Computed values

When the reaction Ta(NH2)F4* + H* → Ta(NH2)F3* + HF* on N-terminated ε-TaN(10-11) is calculated with harmonic transition-state theory on RPBE//rev-vdW-DF2 (remark: a reactant or product has no intact minimum), the log10 k_fwd (s⁻¹ per site, unit coverages) at 200 °C is -9.9, the log10 k_fwd (s⁻¹ per site, unit coverages) at 300 °C is -5.8 and the log10 k_fwd (s⁻¹ per site, unit coverages) at 400 °C is -2.9.